First-principles data

When CuCdAlS3 (space group Cm) is calculated with r2SCAN, the highest polar LO phonon frequency is 502 cm^-1. We ran r2SCAN+U and HSE06 on Ca2NiF6 (space group P4_2/mnm) and found that its highest polar LO phonon frequency is 522 cm^-1. When NiP2O6 (nickel metaphosphate) (space group C2/c) is calculated with r2SCAN+U and HSE06, the highest polar LO phonon frequency is 1352 cm^-1. When CuMg2GaSe4 (space group I-42m) is calculated with r2SCAN, the highest polar LO phonon frequency is 342 cm^-1. When Mg2RuH4 (space group Cmcm) is calculated with r2SCAN, the highest polar LO phonon frequency is 1909 cm^-1. We ran r2SCAN and HSE06 on NaLa2IrO6 (space group P2_1/c) and found that its highest polar LO phonon frequency is 693 cm^-1. We ran r2SCAN on Ag3GeF7 (space group Cm) and found that its highest polar LO phonon frequency is 634 cm^-1. We ran r2SCAN on K2Li14Zr3O14 (space group Immm) and found that its highest polar LO phonon frequency is 760 cm^-1. We ran r2SCAN on Sr2ZnZrS5 (space group Cmc2_1) and found that its highest polar LO phonon frequency is 360 cm^-1. We ran r2SCAN+U and HSE06 on Bi2MnGaO6 (space group P1) and found that its highest polar LO phonon frequency is 682 cm^-1. We ran r2SCAN+U and HSE06 on Ca3Fe2TiO8 (space group P2_1) and found that its highest polar LO phonon frequency is 798 cm^-1. We ran r2SCAN and HSE06 on Sr2LaCu2GaO7 (space group Ima2) and found that its highest polar LO phonon frequency is 720 cm^-1. When BiSbS3 (space group Pnma) is calculated with r2SCAN and r2SCAN+rVV10, the highest polar LO phonon frequency is 332 cm^-1. When BiNiB3O7 (space group Aem2) is calculated with r2SCAN+U and HSE06, the highest polar LO phonon frequency is 1316 cm^-1. When MnIn2TiO6 (space group R3) is calculated with r2SCAN+U and HSE06, the highest polar LO phonon frequency is 691 cm^-1. We ran r2SCAN on alpha-silver gallium oxide (space group R-3m) and found that its highest polar LO phonon frequency is 687 cm^-1. We ran r2SCAN on strontium chlorapatite (Sr5(PO4)3Cl) and found that its highest polar LO phonon frequency is 1102 cm^-1. When GeAsTe (space group Pnna) is calculated with r2SCAN and r2SCAN+rVV10, the highest polar LO phonon frequency is 286 cm^-1. When α-niobyl phosphate is calculated with r2SCAN, the highest polar LO phonon frequency is 1227 cm^-1. We ran r2SCAN+rVV10 and HSE06 on MgMnSe2 (space group P-4m2) and found that its highest polar LO phonon frequency is 340 cm^-1. We ran r2SCAN+U and HSE06 on ZnFeRhO4 (space group Imma) and found that its highest polar LO phonon frequency is 653 cm^-1. We ran r2SCAN on Ba(OH)Cl (space group Pnma) and found that its highest polar LO phonon frequency is 3708 cm^-1. We ran r2SCAN on Ag5PS4Cl2 (space group Amm2) and found that its highest polar LO phonon frequency is 525 cm^-1. We ran r2SCAN and r2SCAN+rVV10 on Ba4GeP4 (space group P-43n) and found that its highest polar LO phonon frequency is 334 cm^-1.